HISS+SOC run on wolframite-type GaNbO₄ finished: computed band gap = 5.49 eV
HSE06 hybrid DFT run on HfOTe (space group #129) finished: volume = 20.4 Å³/atom
M06-SX run on Be₂P₄SiSn (space group #82) finished: computed smallest direct gap = 1.926 eV
PET-OMat-S+D3(BJ) (machine-learned potential) run on Hf₂S₂Se₄Sn (space group #5) finished: energy of formation = -1.06 eV/atom
BEEF-vdW run on Ge₃La₂N₂Ru₄Si (space group #38) finished: density of states within about 0.4 eV of the Fermi level = 0.529 states/eV per atom
PET-OMat-S (machine-learned potential) run on MgO₂Zn (space group #59), under biaxial strain of +0.75% in the (100) plane finished: energy relative to the unstrained cell = 1.058 meV/atom, mean in-plane stress, positive in tension = 2.307 GPa
DFT (PBEsol) run on Heusler Ag₂InLa finished: density of states within about 0.4 eV of the Fermi level = 0.460 states/eV per atom
rMGGAC run on Ir4NiSi2 (space group R-3m), +3% biaxial strain in the (0001) plane finished: density of states within about 0.2 eV of the Fermi level = 0.561 states/eV per atom